Calculations on CuPd3O4 (Pmna) (temperature: 300) with Boltzmann equation in the hybrid HSE06 (remark: without scattering by spins) yield a directionally averaged HSE06 κ_L at room temperature of 72.4 W/mK, a min. principal κ_L (300 K, BTE, HSE06) of 66.80 W/mK and a κ_L anisotropy (max/min) at room temperature from the HSE06 phonon BTE of 1.14.
With Boltzmann equation in the hybrid HSE06, we obtain for yttrium tungsten nitride (YWN3) (No. 62) (temperature: 300) a directionally averaged HSE06 κ_L at room temperature of 6.85 W/mK, a min. principal κ_L (300 K, BTE, HSE06) of 4.29 W/mK, a κ_L anisotropy (max/min) at room temperature from the HSE06 phonon BTE of 2.52, a mean relative phonon linewidth at room temperature (HSE06) of 1.9 % and a wave-like tunneling fraction of κ_L at room temperature from the Boltzmann transport equation with HSE06 of 4.14 %.
Calculations on AlLaSrSiO6 (No. 216) (temperature: 300) with Boltzmann equation in the hybrid HSE06 yield a directionally averaged HSE06 κ_L at room temperature of 12.4 W/mK, a min. principal κ_L (300 K, BTE, HSE06) of 12.38 W/mK, a κ_L anisotropy (max/min) at room temperature from the HSE06 phonon BTE of 1.00, an avg. phonon linewidth/frequency (300 K, BTE, HSE06) of 1.80 % and a wave-like tunneling fraction of κ_L at room temperature from the Boltzmann transport equation with HSE06 of 6.00 %.
Calculations on zinc-blende BN (temperature: 300) with Boltzmann equation in the hybrid HSE06 yield a directionally averaged HSE06 κ_L at room temperature of 971.0 W/mK, a min. principal κ_L (300 K, BTE, HSE06) of 971.39 W/mK, a κ_L anisotropy (max/min) at room temperature from the HSE06 phonon BTE of 1.00, an avg. phonon linewidth/frequency (300 K, BTE, HSE06) of 0.04 % and a wave-like tunneling fraction of κ_L at room temperature from the Boltzmann transport equation with HSE06 of 0.17 %. Experiment gives it a thermal conductivity of 740 W/(m K) (cubic, 296 K).
Calculations on LiTaO2 (P63/mmc) (temperature: 300) with Boltzmann equation in the hybrid HSE06 yield a directionally averaged HSE06 κ_L at room temperature of 23.2 W/mK, an avg. phonon linewidth/frequency (300 K, BTE, HSE06) of 2.10 % and a wave-like tunneling fraction of κ_L at room temperature from the Boltzmann transport equation with HSE06 of 0.52 %.
With Boltzmann equation in the hybrid HSE06, we obtain for ordered Ga0.5Al0.5N (No. 156) (temperature: 300) a directionally averaged HSE06 κ_L at room temperature of 191.6 W/mK, a min. principal κ_L (300 K, BTE, HSE06) of 140.43 W/mK, a κ_L anisotropy (max/min) at room temperature from the HSE06 phonon BTE of 1.55, an avg. phonon linewidth/frequency (300 K, BTE, HSE06) of 0.30 % and a wave-like tunneling fraction of κ_L at room temperature from the Boltzmann transport equation with HSE06 of 0.02 %.
Calculations on Al2HfTi2O9 (R-3c) (temperature: 300) with Boltzmann equation in the hybrid HSE06 yield a directionally averaged HSE06 κ_L at room temperature of 6.8 W/mK, a min. principal κ_L (300 K, BTE, HSE06) of 6.57 W/mK, a κ_L anisotropy (max/min) at room temperature from the HSE06 phonon BTE of 1.05, an avg. phonon linewidth/frequency (300 K, BTE, HSE06) of 1.73 % and a wave-like tunneling fraction of κ_L at room temperature from the Boltzmann transport equation with HSE06 of 9.71 %.
With Boltzmann equation in the hybrid HSE06, we obtain for PdPtS2 (Pmna) (temperature: 300) a directionally averaged HSE06 κ_L at room temperature of 51.5 W/mK, a min. principal κ_L (300 K, BTE, HSE06) of 48.73 W/mK, a κ_L anisotropy (max/min) at room temperature from the HSE06 phonon BTE of 1.14, an avg. phonon linewidth/frequency (300 K, BTE, HSE06) of 0.20 % and a wave-like tunneling fraction of κ_L at room temperature from the Boltzmann transport equation with HSE06 of 0.00 %.